Calculated properties

DFT-HSE06 gives the point defect Sn<sub>As</sub><sup>0</sup> (site 1 of 2) in Sn<sub>4</sub>As<sub>3</sub>S (space group Cmmm) (32-atom supercell, referenced to the pure elements) (remark: doubtful: it includes the strain energy of another functional's geometry) an E<sub>form</sub> of 0.9 eV.

DFT-r2SCAN predicts that the point defect V<sub>Ge</sub><sup>0</sup> (next to 4 Ge, 2 Ta and 2 Ti) in TiTaCu<sub>2</sub>Ge<sub>4</sub> (space group P4mm) (32-atom supercell, referenced to the pure elements) has an E<sub>form</sub> of 1.1 eV.